{"formula": "beta-SiC", "case": "interstitial Cu atom, charge +1, no free-carrier scattering, 1e20 defects/cm³", "xc": "HSE06 (partly with r2SCAN force constants) + T-matrix and Boltzmann transport", "remark": "the same calculation in r2SCAN missed its lab check on dopants that give free carriers; the defect's scattering is probably a little low; may not be converged in the phonon mesh", "κ_lat at room temperature with defect-induced IFC changes alone (defect mass set to zero) [W/(m K)]": 342}
{"formula": "polar orthorhombic (Pca21) HfO2 with Ce on 6.25% of the cation sites", "case": "(001) film at 0% biaxial strain, one quasi-random Hf30Ce2O64 cell, lowest unconstrained path found for polarization reversal in 32 formula units", "xc": "DFT-LDA", "remark": "not checked against measurements", "polarization switching barrier [meV per formula unit]": 37.6}
{"formula": "single W atom on free-standing monolayer 1H-WS2 with one S of the top layer substituted by O", "xc": "r2SCAN+rVV10", "remark": "this method missed its lab check; a lower state that displaces an atom of the sheet isn't counted", "E_sheet + E_free atom − E_sheet+atom at the most stable site [eV]": 3.31, "energy relative to bulk W at its deepest site [eV]": 5.05, "relative energy of the deepest site (zero: adatom on pristine sheet) [eV]": -1.89}
{"formula": "C on Si's site with added H near the interface of SiO2 on the polar faces of 4H-SiC", "case": "5.8 Å into the 4H-SiC from interface 1, the Si face, (0001), of 4H-SiC against SiO2", "xc": "HISS", "remark": "one site in one model; the passivant doesn't stay bonded at the defect; the same calculation in HSE06 missed its lab check", "E_t − E_v (+1/0), 4H-SiC [eV]": 1.71, "E_t − E_v (0/-1), 4H-SiC [eV]": 3.17}
{"formula": "amorphous InGaO_x (In/Ga = 3/1)", "case": "In atom (bonded to 5 O; 2.45 Å from the defect) at interstitial H (charge +1; as a hydroxyl; nearest metals In at 2.5 Å, In at 2.6 Å, In at 2.8 Å, In at 2.9 Å and In at 2.9 Å)", "xc": "HSE06 on r2SCAN geometries", "remark": "such values missed their lab check, which had only other elements; a learned potential made the glass", "C_Q(¹¹⁵In) [MHz]": -276}
{"formula": "hydroxylated (0001) surface of α-Al2O3 with a bridging OH density of 15.3 nm⁻²", "case": "surface O atom (bonded to H and 2 Al, and to Ge of the adsorbate; donating 2 H bonds to O; 0.1 Å above the adsorbate-free surface's top heavy atom) beside intact adsorbed GeH2, coverage 0.73 per nm²", "xc": "HSE06 ΔSCF on r2SCAN+rVV10 geometries", "remark": "its lab check passed, but had no case like this", "O 1s BE (vs. E_vac of the adsorbate-free surface, one-point calibration to experiment) [eV]": 536.20, "O 1s BE shift from the substrate signal [eV]": 2.04}
{"formula": "InGaZnO4:La (R3m, 25% substitution on the Zn site, [La] = 3.1×10²¹ cm⁻³)", "case": "crystal with Ga and Zn in separate layers, periodic array of neutral dopants, at the undoped r2SCAN lattice, no spin-orbit coupling", "xc": "LAK on r2SCAN geometries", "remark": "not checked against measurements; the valence band edge is ill-defined", "doping-induced shift of the lowest VBM-derived level [eV]": -1.062, "spectral weight (SW) of the lowest of the levels split from the top of the valence band [%]": 8, "valence band edge shift due to doping (second split component from the bottom) [eV]": -0.908, "spectral weight (SW) of the second lowest of the levels split from the top of the valence band [%]": 16, "shift on doping of the third-lowest level into which the valence band edge splits [eV]": -0.524, "spectral weight of the third-lowest level into which the valence band edge splits [%]": 41}
{"formula": "gas-phase reaction ZnMe(NMe2) → Zn(NMe2) + Me", "xc": "a collision-limit estimate on PBE0-D3(BJ)", "remark": "not checked against measurements", "log10 of an upper bound on the high-pressure rate constant in s⁻¹ at 200 °C": -15.6, "log10 of an upper bound on the high-pressure rate constant in s⁻¹ at 300 °C": -9.7, "log10 of an upper bound on the high-pressure rate constant in s⁻¹ at 400 °C": -5.5}
{"formula": "cyclo[CH2CH2CHCHCH] adsorbate on IrSi(011) with Si termination (axes b < a < c)", "xc": "RPBE//rev-vdW-DF2", "remark": "the same calculation in rev-vdW-DF2 missed its lab check", "ΔE_form (ref. CH4(g) and H2(g)) [eV]": 5.32}
{"formula": "interstitial O2 molecule in a-InGaZnO of composition In:Ga:Zn = 10:1:1", "case": "at a site beside a void where it rests at charge 0 as a triplet O2 molecule, with O bonded to Zn at 2.49 Å, and O bonded to no metal", "xc": "HSE06 (relaxed in HSE06)", "remark": "a learned potential made the glass; not checked against measurements, and a related check on crystals missed; one site in one model; includes a lasting rearrangement of the glass", "(0/2−) transition level below the conduction band [eV]": 0.56, "(0/−) acceptor level below the conduction band [eV]": 0.22, "(−/2−) double acceptor level below the conduction band [eV]": 0.90}
{"formula": "amorphous InGaZnO4 of low density (4.75 g/cm³)", "case": "Ga atom (neighbours O at 1.84, 1.86, 1.91 and 1.94 Å; nearest metal Ga at 2.81 Å; 3.99 Å from the defect) at an O vacancy (charge +1; the missing O was bonded to 1 Ga and 2 Zn; nearest metals Ga at 1.8 Å, Zn at 2.6 Å, Zn at 2.8 Å, In at 3.0 Å and Ga at 3.7 Å)", "xc": "r2SCAN meta-GGA", "remark": "a learned potential made the glass; this form is never the stable one in HSE06", "integrated s spin density within the atom's PAW sphere [electrons]": 0.002, "p component of the local spin magnetization in the PAW sphere [electrons]": -0.001, "d spin density integrated over the atom's PAW sphere [electrons]": 0.002}
{"formula": "silicon (111) surface with one CH3 bonded to every outermost atom", "case": "O atom (in CO2; bonded to C, and to Si of the surface) of reacted CO2 (turned into C2H3O2 (with CH3 from the slab, on Si)), coverage 0.87 per nm²", "xc": "r2SCAN on r2SCAN+rVV10 geometries", "remark": "other products may be lower", "ground-state partial charge on O from Bader analysis [e]": -1.41, "final-state Bader charge of O, including the core-hole charge [e]": -0.83, "change in adsorbate Bader electron population from the ground state to the core-hole state (overestimates electron transfer)": 0.45}
{"formula": "the gas-phase dissociative electron attachment e⁻ + SiEtCl → SiEt⁻ + Cl", "xc": "ωB97M-V//ωB97X-D3(BJ)", "remark": "not checked against measurements", "minimum energy thermochemically required for the reaction at 0 K [eV]": 3.88}
{"formula": "2H-MoSe2", "case": "interstitial Ni atom", "xc": "DD-RSH-CAM", "remark": "a lower state may be missing; a further charge may be stable; this method missed its lab check", "upper limit of the stable charge-state range [e]": 2, "lowest stable charge state [e]": 0.00}
{"formula": "uncovered, distorted (100) face of TaN in its cubic phase", "case": "F atom (bonded to C; one of 6 alike) of intact adsorbed hexafluoroacetylacetone (enol), coverage 0.65 per nm²", "xc": "RPBE ΔSCF on r2SCAN+rVV10 geometries", "remark": "not checked against measurements; the thin slab distorts; the surface is metastable, as it has a lower form; the slab is probably too thin, so it may be 0.4 eV off", "core-level F 1s binding-energy shift (relative to F bonded to C in gaseous Hhfac, 1.34 Å from its heavy neighbour, after adding the adsorbate-free surface's work function) [eV]": -2.86}
{"formula": "CH3CH2CH2C* → CH2CH2CH2C* + H* on Ir(111)", "xc": "harmonic transition-state theory on RPBE//rev-vdW-DF2", "log10(k_1/s⁻¹), forward step, T = 200 °C": 1.6, "log10(k_1/s⁻¹), forward step, T = 300 °C": 3.4, "log10(k_1/s⁻¹), forward step, T = 400 °C": 4.7, "lg(k_rev/s⁻¹) at 300 °C, site-normalised, unit coverages": 7.2}
{"formula": "gas-phase ligand exchange between RhF6 and AlCl3 to form RhClF5 and AlCl2F", "xc": "ωB97X-D3(BJ)", "first reactant's reacting Rh–F bond length [angstrom]": 1.81, "Mayer bond order of the reacting Rh-F bond in the first reactant": 0.90, "Rh Hirshfeld charge (first reactant) [e]": 1.05, "internuclear distance of the reacting Al–Cl bond in the second reactant [angstrom]": 2.07, "Mayer bond order in reactant 2 of the Al–Cl bond involved in the reaction": 1.27, "Hirshfeld atomic charge q(Al) in the second reactant [e]": 0.54}
{"formula": "gaseous C2F2", "case": "name: difluoroacetylene", "xc": "binary-encounter-Bethe (BEB) theory on Hartree-Fock orbitals with an ωB97M-V threshold", "remark": "not checked against measurements", "k_iz (Maxwellian, T_e = 2 eV) [m³/s]": 8.6e-17, "k_iz (Maxwellian, T_e = 3 eV) [m³/s]": 7.5e-16, "k_iz (Maxwellian, T_e = 5 eV) [m³/s]": 5.1e-15, "k_iz (Maxwellian, T_e = 10 eV) [m³/s]": 2.8e-14}
{"formula": "aqueous oxidation of the Ge-H bond of GeH(GeH3)2-H (a cluster model of germanium) by H2O2 with NH3", "case": "3 further explicit waters, etchant at 1 mol/L, its parts already together, one-step oxidation", "xc": "ωB97M-V/SMD//B3LYP-D4", "remark": "this method missed its lab check", "electronic energy change on forming the reactant complex from the isolated reactants [kJ mol⁻¹]": -30.9, "ΔE_el(separated reactants → product complex) [kJ mol⁻¹]": -392.1}
{"formula": "the reaction CHNCH* → HCN* + CH* on Al/Ir-terminated IrAl(110)", "xc": "optB88-vdW//rev-vdW-DF2", "remark": "the same calculation in rev-vdW-DF2 missed its lab check", "activation energy from the adsorbed reactant [eV]": 1.48}
{"formula": "amorphous HfO2 surface at a coverage of 6.7 OH per nm²", "case": "N atom (in C8H25N4Zr; bonded to 2 C and Zr; one of 2 alike) of reacted Zr(NMe2)4 (turned into C8H25N4Zr (with H from the slab, on Hf and O)), coverage 0.84 per nm²", "xc": "r2SCAN+rVV10", "remark": "one small patch, and a learned potential made the glass; other products may be lower", "N–C bond length [angstrom]": 1.45, "N–Zr bond length [angstrom]": 2.10, "vertical position with respect to the top non-H surface atom prior to adsorption [angstrom]": 2.3}
{"formula": "the gas-phase dissociative ionization e⁻ + NEtMe2 → CH2NMe2⁺ + CH3 + 2 e⁻", "case": "parent molecule: ethyldimethylamine", "xc": "PBE0-D3(BJ)//ωB97X-D3(BJ)", "minimum energy thermochemically required for the reaction at 0 K [eV]": 8.91}
{"formula": "product complex of the gas-phase reaction Al(CH3CH(CH3)O)(CH3)2 + Si(OCH3)(OSiH3)3 → Al(OSi(OSiH3)3)(CH3)2 + CH3CH(CH3)OCH3", "case": "singlet; second reactant: a molecular model of a methoxy group; surface modeled: silica", "xc": "ωB97X-D3(BJ)", "d(C–O) for the bond formed by the reaction [angstrom]": 1.43, "Mayer bond order of the C–O bond formed in the reaction": 0.85}
{"formula": "10-cation-layer free-standing (11-20) slab of hexagonal wurtzite ZnO (P63mc)", "case": "with 1 NH3 taken up on each face per 29 Å² cell", "xc": "one-shot HSE06 on r2SCAN+rVV10 orbitals and geometries", "remark": "not checked against measurements; sensitive to the arrangement of H; the k-mesh can miss a band edge", "electron affinity from the bulk CBM, averaged over both surfaces [eV]": 2.79}
{"formula": "RuAl(110) (clean surface)", "case": "F atom (bonded to Al and Ru of the surface) of reacted MoF6 (split into F5Mo (on Al and Ru) and F (on Al and Ru)), coverage 1.00 per nm²", "xc": "r2SCAN+rVV10", "remark": "other products may be lower", "F(adsorbate)-Al(surface) bond distance [angstrom]": 1.76, "F(adsorbate)-Ru(surface) bond distance [angstrom]": 2.41, "vertical position with respect to the top non-H surface atom prior to adsorption [angstrom]": 1.4}
{"formula": "CH3CHCH2* → CH2CHCH2* + H* on Co(0001)", "xc": "rev-vdW-DF2", "remark": "not checked against measurements", "surface reaction energy ΔE, each adsorbate in its own cell [eV]": -0.35}
{"formula": "polar orthorhombic (Pca21) Hf0.5Zr0.5O2 with La on 12.5% of the cation sites and W on 6.25% of the cation sites", "case": "stress-free, one quasi-random Hf13Zr13La4W2O64 cell", "xc": "r2SCAN+rVV10", "remark": "not checked against measurements", "a-axis lattice constant [angstrom]": 5.333, "b-axis lattice parameter [angstrom]": 5.122, "cell parameter c [angstrom]": 5.142}
{"formula": "amorphous TiO2 with 4.1 OH per nm²", "case": "reaction [C5H7O2]* + MoO2Cl2 → Cl* + [C5H7O2]MoO2Cl* at a full inhibitor layer of acetylacetone (enol) (bound by Hacac + OH* → C5H7O2* + H2O; 2.0 per nm²), less one molecule per cell,, 1.46 nm² cell, gas at 10 Pa", "xc": "transition-state theory on HSE06-D3(BJ)//r2SCAN+rVV10", "remark": "not checked against measurements; one patch of a glass that a learned potential made; the product can fall back, so it assumes a further step that takes 1 s; with estimated vibrations", "log10 of the net rate per site in s⁻¹ at 250 °C, ignoring competing reactions": -2.8, "log10 of the net rate per site in s⁻¹ at 400 °C, ignoring competing reactions": -5.1, "log10 of the net rate per site in s⁻¹ at 550 °C, ignoring competing reactions": -6.6}
{"formula": "an isolated pair of neutral Sb and Cs atoms", "case": "lowest electronic state found, head-on collision, by centre-of-mass energy", "xc": "scalar-relativistic CCSD(T)", "remark": "not checked against measurements", "r_min(E = 1 eV) [angstrom]": 2.567, "r_min(E = 3 eV) [angstrom]": 2.286, "r_min(E = 10 eV) [angstrom]": 1.966, "r_min(E = 30 eV) [angstrom]": 1.660, "r_min(E = 100 eV) [angstrom]": 1.315, "r_min(E = 300 eV) [angstrom]": 1.025}
{"formula": "Rh(CH3)(CO)2 adsorbed on Al/Rh-terminated RhAl(110)", "xc": "rev-vdW-DF2", "remark": "this method missed its lab check", "formation energy relative to Rh(s), CH4(g), H2O(g) and H2(g) [eV]": 3.15}
{"formula": "RuO4 adsorbed on Ru(0001) already carrying 7.9 CO adsorbates per square nanometre", "case": "1.02 nm² cell", "xc": "rev-vdW-DF2", "remark": "a bond is so stretched that an adsorbate may be little more than its pieces; an adsorbed state may be short-lived; it may split as it lands; a ligand has nearly left the adsorbed molecule", "shortest bond between an Ru atom of the adsorbate and an Ru atom of the surface [angstrom]": 2.48, "smallest bond length between O of the adsorbate and Ru of the surface [angstrom]": 1.98, "largest Ru-O bond length inside the adsorbate [angstrom]": 2.35}
{"formula": "gaseous Ti(OiPr)⁻", "case": "triplet, anion of: isopropoxotitanium", "xc": "ωB97X-D3(BJ)", "Ti partial atomic charge (Hirshfeld) [e]": -0.55, "total Hirshfeld charge of the OCH(CH₃)₂ fragment [e]": -0.45, "integrated spin density on the Ti atom (Hirshfeld partitioning)": 1.96, "Hirshfeld spin population on the isopropoxide ligand": 0.04}